DFT results

Crystal  Symmetry  System  Method  Valence band maximum below the vacuum level [eV]
SnSe<sub>2</sub> (tin diselenide)  Fd-3m  (001) slab, 5.5 Å thick  HSE06@PBE  6.1